DFT results

We ran PBE on GeSiN2O in Cc and found that its lowest optical phonon at the zone centre (negative if imaginary) is 162.8 cm⁻¹, its mean electronic relative permittivity is 3.707 and its long-wavelength refractive index (mean over directions) is 1.925.